Calculated properties

* Ca1 N8 Sr3 Zr4 (C2/m): r2SCAN-L calculated band gap 0.0 eV